According to DFT (r2SCAN), a two-dimensional crystal of AsGe3P2 (remark: doubtful) has a conduction band minimum below the vacuum level of 3.93 eV.

At the DFT-PBEsol level, the (100) face of rutile O2Sn [P42/mnm, No. 136] (9.5 Å film) shows a conduction band minimum below the vacuum level of 6.49 eV. Experiment gives O2Sn (P42/mnm) an electron affinity of 4.5 eV.

At the HSE06@PBE level, the (010) face of monoclinic Mg2O3Zn [C2/m, No. 12] (4.5 Å film) shows a conduction band minimum below the vacuum level of 3.81 eV.

According to PBE+D4, the (11-20) face of rhombohedral BrCa2N [R-3m, No. 166] (7.3 Å film) has a conduction band minimum below the vacuum level of 1.83 eV.

At the HSE06@PBE level, the (100) surface of BaH2 [Pnma] (13.3 Å film) shows a conduction band minimum below the vacuum level of 1.62 eV.

According to revPBE+D3, the (11-20) face of trigonal AsGa2InSb2 [P3m1, No. 156] (6.5 Å film) has a conduction band minimum below the vacuum level of 4.31 eV.

According to WC, a thin (100)-oriented layer of LaOSbZn (about 8 Å thick (on the ordered crystal's own axes), with Bi for the outermost Sb) has a conduction band minimum below the vacuum level of 2.58 eV.

At the LAK level, a two-dimensional crystal of trigonal HfSSe [P3m1, No. 156] (4 layers) (remark: doubtful) shows a conduction band minimum below the vacuum level of 4.93 eV.